[HSE06 on r2SCAN geometries] AlAs (F4̄3m, cubic), in shear on (001) along [110], other stresses relaxed (remark: on a coarse k-mesh that may miss the band edges): band gap at the r2SCAN maximum stress = 0.07 eV
[r2SCAN+rVV10] clean (1̄11) face of ZrO₂ in the monoclinic phase, Sn atom (bonded to 4 N, and to 2 O of the surface) of intact adsorbed Sn(NMe2)4, coverage 0.75 per nm²: shortest Sn-N bond distance = 2.05 Å, maximum Sn–N bond length = 2.21 Å, distance from Sn to the nearest surface O atom = 2.24 Å, d_max(Sn–O) to the surface = 2.38 Å, Δz above the uppermost heavy atom of the adsorbate-free surface = 1.7 Å
[r2SCAN+rVV10] hydroxylated α-Al₂O₃(0001) with a bridging OH density of 15.3 nm⁻², band of the O-H stretch of hydrogen-bonded OH bonded to two Al (the higher in wavenumber of 2 such; one mode per cell) at the reacting site before the step O-SiMe3* + ZnEt2 → O-ZnEt* + SiMe3Et (earlier: SiMe3(NMe2) binds at O-H and loses NMe2 as HNMe2), 1.4 nm² cell (remark: such values missed their lab check in r2SCAN+rVV10): ν̃_harm = 3861 cm⁻¹, harmonic frequency ω of the deuterated analog (D for H) = 2809 cm⁻¹
[LAK on r2SCAN geometries] amorphous GaZnO_x (Ga/Zn = 5/1), O atom (neighbours Ga at 1.89 Å (which has 5 O), Ga at 1.91 Å (3 O), Ga at 2.03 Å (5 O), Zn at 2.38 Å (5 O); 2.5 Å from the defect) at an O vacancy with two H 2.3 and 2.4 Å away (charge +1; as H2; the missing O was bonded to 3 Ga; the metals nearest to the vacant site are Ga at 1.7 Å, Ga at 2.6 Å, Ga at 2.8 Å, Ga at 2.9 Å and Ga at 3.4 Å) (remark: a learned potential made the glass; this form is never the stable one in HSE06): s-channel spin population in the atom's projector augmented-wave sphere = 0.007 electrons, p-electron spin moment of the atom within its PAW sphere = 0.052 electrons
[r2SCAN] TiN (Fm-3m), dissolved Sc, rich limits set by the pure elements or spontaneous vacancies, ignoring other compounds (remark: this method missed its lab check): equilibrium activation energy Q for diffusion via Ti vacancies in the Ti-rich limit, measured from its lowest-energy site = 6.12 eV, Q (V_Ti mechanism, equilibrium, N-rich, from the most stable site) = 3.91 eV
[PBEsol on HSE06+D3(BJ) geometries] monolayer MoS₂ capped with amorphous SiO₂, O vacancy (charge +2; 2.7 Å into the amorphous SiO2 from the interface; nearest its centre are Si at 2.3 Å, O at 2.4 Å and O at 2.6 Å) in a stack (remark: atoms' shifts narrowly missed their lab check; one small model of the interface; atoms move off their sites; not converged with the cell's size): defect-induced initial-state Si 2p core-level shift for one atom 2.3 Å from the defect center = 1.96 eV, defect-induced initial-state O 1s core-level shift for one atom 2.4 Å from the defect center = 1.81 eV, defect-induced initial-state O 1s core-level shift for one atom 2.6 Å from the defect center = 1.83 eV, defect-induced initial-state O 1s binding-energy shift for one atom 2.9 Å from the defect center (lower-valued of 2 site types at that distance) = 1.04 eV, defect-induced O 1s XPS binding energy shift in the initial-state approximation for the one atom of the higher-valued of 2 types located 2.9 Å from the center of the defect = 1.51 eV, defect-induced initial-state O 1s core-level shift for one atom 3.0 Å from the defect center = 1.92 eV
[harmonic transition-state theory on RPBE//rev-vdW-DF2] *SiHCl₃ → *SiCl₃ + *H over Cu(111): log10 kb (s⁻¹ per site, unit coverages) at 300 °C = 6.1, reactive sticking coefficient at 300 °C (log10) = -10.8
[HSE06 on r2SCAN geometries] amorphous InGaO_x (In/Ga = 1/1), O atom (bonded to 3 Ga; 3.44 Å from the defect) at interstitial H (charge -1; as H on metal; nearest metals In at 1.8 Å, In at 2.2 Å, In at 2.5 Å, Ga at 3.0 Å and Ga at 3.2 Å) (remark: such values missed their lab check; a learned potential made the glass; usually not the lowest form at this charge): ¹⁷O C_Q = 5.55 MHz
[rev-vdW-DF2//r2SCAN+rVV10] α-cristobalite SiO2(101) with 4.9 single silanols per nm², reaction O-GaMe2* + MeNH2 → O-GaMe(NHMe)* + CH4 (co-reactant's ligand exchange; following O-H* + GaMe3 → O-GaMe2* + CH4; the grafted Ga is bonded to one O and one OH of the surface), 1.63 nm² cell (remark: not checked against measurements; includes a rearrangement of the surface): ΔE_ads of the pre-reaction complex (negative when bound) = -1.14 eV
[HSE06] 4H-SiC (P63mc), Mg on Si's site next to N on C's site, 4H polytype, charge 0, spin 1/2, on the hexagonal site of C and the quasi-cubic site of Si, about C1 symmetry, nucleus: Si with 4 C at 1.85 to 1.88 Å, 1.85 Å from the atom with the most spin, mean of 2 alike (remark: the isotropic part lacks core polarization): weakest principal silicon-29 hyperfine coupling = 26.2 MHz, ²⁹Si hyperfine parameter A2 (principal values ordered by magnitude) = 27.7 MHz, ²⁹Si A-tensor eigenvalue of greatest magnitude = 28.9 MHz
[r2SCAN + harmonic transition-state theory] intact Ga–O bond close to the SiO₂/polar-face GaN interface, 0.0 Å into the GaN from interface 1, the Ga face, (0001), of GaN against SiO2, total charge 0, reaction: among the atoms of Ga-O + HF, a step that breaks Ga-O, Ga-F and O-H and forms Ga-F, Ga-O and O-H (remark: one path at one site in one model; a more direct path may be much lower; may include a change elsewhere in the stack; only H's modes are counted, with one too many at the saddle; no tunnelling; not checked against measurements): KIE (kH/kD) of the forward reaction at 125 °C = 1.2, KIE (kH/kD) of the forward reaction at 400 °C = 1.1, kinetic isotope effect on the reverse rate constant, kH/kD, at 125 °C = 1.3, kinetic isotope effect on the reverse rate constant, kH/kD, at 400 °C = 1.2
[CCSD(T)//ωB97X-D3(BJ)] gas-phase dissociative ionization e⁻ + SiMe3(nBu) → SiMe2(nBu) + CH3⁺ + 2 e⁻ (remark: not checked against measurements): minimum energy thermochemically required for the reaction at 0 K = 13.76 eV
[PBEsol on r2SCAN geometries] Bi-for-Ta substitution in amorphous TaC, mean over sites (remark: not checked against measurements; a learned potential made the glass; some hops don't start from their lowest state; some hops differ from the host atom's; only 1 site gave a value; sites were chosen for an easy hop of the host's atom): difference in vacancy-mediated diffusion activation energy from Ta self-diffusion, taken as barrier difference less vacancy binding energy = -1.92 eV
[r2SCAN on HSE06 geometries] C (Fd-3m), Y on C's site, charge +2, spin 3/2, about C3v symmetry, nucleus: C with 4 C at 1.52 to 1.54 Å, 3.62 Å from the atom with the most spin, mean of 3 alike (remark: the ground state is unsure; in a test radical the isotropic part was over 25% off the all-electron value): ¹³C Fermi contact term a = 4.51 MHz, dipolar ¹³C hyperfine coupling constant T (A∥ = a_iso + 2T) = 0.79 MHz
[RPBE on r2SCAN geometries] PtAl2 (Fm-3m), Rh migration by the vacancy mechanism, on Al's site, paired with a vacancy of Al (remark: the same calculation in r2SCAN missed its lab check): extrinsic diffusion activation energy (fixed vacancy concentration) = 1.02 eV
[r2SCAN-D4//ωB97X-D3(BJ)] ligand exchange between Ga(C₂H₅)₃ and SiH₃N(CH₃)₂ to give Ga(N(CH₃)₂)(C₂H₅)₂ and SiH₃CH₂CH₃ in the gas phase (remark: not checked against measurements): enthalpy of reaction at 298 K = -23.0 kJ/mol
[ωB97M-V/SMD//B3LYP-D4] Si–C scission (cluster: SiF₃-CH₃, model for: low-k SiCOH, etchant: aq. F⁻), 6 further explicit waters, etchant at 1 mol/L, associative path (remark: this method missed its lab check): ΔG‡ component at 25 °C from the electronic energy in vacuum = 161.9 kJ/mol, implicit solvation contribution to the free energy barrier at 25 °C = -38.6 kJ/mol, contribution of the zero-point energy change to the free energy of activation at 25 °C = -7.5 kJ/mol, thermal enthalpy term ΔH‡_therm of the Gibbs energy of activation at 25 °C = -5.6 kJ/mol, activation entropy term −TΔS‡ at 25 °C = 13.1 kJ/mol
[r2SCAN] amorphous InGaO_x (In/Ga = 1/5), O atom (bonded to 3 Ga; 2.77 Å from the defect) at interstitial H (charge +1; as a hydroxyl; nearest metals Ga at 2.3 Å, Ga at 2.5 Å, Ga at 2.5 Å, Ga at 2.7 Å and Ga at 3.2 Å) (remark: such values missed their lab check; a learned potential made the glass): ¹⁷O C_Q = 5.23 MHz, electric field gradient asymmetry parameter = 0.67
[RPBE] Si₂N₂O (Cmc2₁, orthorhombic), sinoite structure, axes c < b < a, in shear on (100) along [001], other stresses relaxed: true stress in shear at 1.4% strain = 0.85 GPa, true stress in shear at 3.5% strain = 2.12 GPa, true stress in shear at 7% strain = 4.23 GPa, true stress in shear at 10.5% strain = 6.36 GPa, true stress in shear at 14% strain = 8.49 GPa, true stress in shear at 17.5% strain = 10.6 GPa
[LAK on r2SCAN geometries] In-Ga-Zn oxide (amorphous, 3:1:1 metal atomic ratio), Ga atom (bonded to 4 O; 2.87 Å from the defect) at interstitial H (charge -1; as H on metal; nearest metals In at 1.9 Å, In at 2.0 Å, Zn at 2.7 Å, Ga at 2.9 Å and In at 3.4 Å) (remark: such values missed their lab check; a learned potential made the glass; usually not the lowest form at this charge): ⁷¹Ga C_Q = -19.6 MHz
[DD-PBE0 on HSE06 geometries] wurtzite GaN (P63mc), Fe on Ga's site next to S on N's site, charge 0, spin 2, about Cs symmetry, nucleus: Ga with 4 N at 1.95 to 1.96 Å, 4.76 Å from the atom with the most spin: CQ(⁶⁹Ga) = 2.21 MHz, net spin within the atom's Voronoi cell = 0.006 electrons
[r2SCAN on r2SCAN+rVV10 geometries] clean p(2×2)-reconstructed Si₀.₅Ge₀.₅(100) surface with asymmetric dimers, Al atom (bonded to 3 Cl, and to Ge of the surface) of intact adsorbed AlCl3, coverage 0.82 per nm² (remark: one random arrangement of the alloy): Bader effective charge of aluminum in the ground state = 2.25 e, atoms-in-molecules (AIM) charge on Al with the core vacancy present and its charge counted = 1.83 e, Bader electron gain ΔN of the adsorbate in response to core ionization (overestimates the transferred charge) = 0.93
[RPBE//rev-vdW-DF2] CH3C(CH2)CH3 adsorbed on Al-terminated NiAl(100) (remark: the same calculation in rev-vdW-DF2 missed its lab check): adsorbate binding energy (negative = attractive) = -0.68 eV, formation energy referenced to gas-phase CH₄ and H₂ = 3.00 eV
[LDA on rescaled PBEsol geometries] Ir (Fm3̄m, cubic), (5 5 1̄)-oriented surface, unreconstructed, vicinal to (110) (remark: not checked against measurements): E_surf = 3.40 J m-2
[r2SCAN+rVV10 + harmonic transition-state theory on rescaled r2SCAN geometries and vibrations] V2N (P-31m), F migration by the interstitial mechanism, in the fastest direction, within the (001) plane, under 1 bar each of HF and H2, as if the solution stayed dilute and no compound formed (remark: not checked against measurements; reaching this path from the most stable site may cost more): base-10 logarithm of the permeability in atoms per meter per second at 100 °C = -19.5, base-10 logarithm of the permeability in atoms per meter per second at 400 °C = -3.2, base-10 logarithm of the permeability in atoms per meter per second at 800 °C = 4.4
[rev-vdW-DF2] Ru(CH3C(CH)CHC(CH2)CH3) adsorbed on Ru(10-15) precovered with 13.3 O per nm², 1.35 nm² cell (remark: the layer rearranges into a higher form than its reference, and a lower one may exist; the search may have missed a lower arrangement of the layer): largest Ru-C bond length inside the adsorbate = 2.41 Å, longest C–C bond in the adsorbed species = 1.50 Å
[r2SCAN] tetragonal MgF₂, Wᵢ defect (remark: the spin is unsure; a lower state may be missing): W local moment for q = 0 (PAW sphere) = 1.70 Bohr magnetons, W local moment for q = -2 (PAW sphere) = 2.94 Bohr magnetons
[r2SCAN] interstitial H in amorphous In-Ge oxide (In:Ge = 5:1), mean over sites (remark: a learned potential made the glass; not checked against measurements; some of its traps are shallow in r2SCAN, and may ionise in a larger cell): formation energy difference ΔEf (OH adjacent to two trapped electrons − hydride, q = -1) = -0.68 eV
[r2SCAN] HfZrO4 (Pc), F on O's site next to Ti on Hf's site, polar orthorhombic phase, Hf and Zr in alternate (001) planes, charge +1, on the O site with 2 Hf at 2.04 to 2.13 Å and 1 Zr at 2.17 Å (remark: such values missed their lab check, which had only other elements; the frozen core may make Hf's shifts 10 to 20% too large): initial-state shift in Hf 4f core-electron binding energy (ΔCEBE) from its perfect-crystal value, for a single atom 3.0 Å from the defect center = 0.35 eV
[r2SCAN+rVV10] HF-dosed m-WO₃(001), initially clean, at an uptake of 3.7 HF nm⁻², 1.08 nm² cell (remark: from a provisional projection): arithmetic mean of the H-O ICOHP over added H atoms bonded to 1 O = -9.16 eV, mean hydrogen–oxygen bond order (ICOBI) for added hydrogen bound to 1 O = 0.74
[r2SCAN+rVV10] amorphous-phase MgSiO₃, one triplet O2 molecule, at one cell's lowest site, centred 2.44 Å from the nearest atom of the undisturbed glass, closest contact O to Mg 2.62 Å, at rest (remark: a learned potential made the glass; bonds of the glass change; the search can miss sites where the gas takes an electron or reacts): highest harmonic frequency of the guest (host atoms fixed) = 1600 cm⁻¹, ω_harm of the guest (2nd highest mode, fixed host) = 190 cm⁻¹, 3rd highest guest harmonic frequency in the frozen-host approximation = 160 cm⁻¹, 4th highest harmonic frequency from the guest-only partial Hessian = 140 cm⁻¹, 5th highest harmonic frequency from the guest-only partial Hessian = 120 cm⁻¹, 6th highest harmonic frequency from the guest-only partial Hessian = 70 cm⁻¹
[RPBE ΔSCF on r2SCAN+rVV10 geometries] pristine C54 TiSi₂(001), Hf atom (bonded to H, 3 N and C, and to 2 Si of the surface) of intact adsorbed HfCp(NMe2)3, coverage 0.64 per nm² (remark: not checked against measurements; the thin slab distorts; the surface is metastable, as it has a lower form; partly dissociated, with a bond stretched by over 18%; at best metastable, as a reacted form is lower; less sure for a transition metal in a compound): core-level Hf 4f7/2 binding-energy shift (relative to Hf bonded to 3 N and 5 C in gaseous HfCp(NMe2)3, after adding the adsorbate-free surface's work function) = -1.40 eV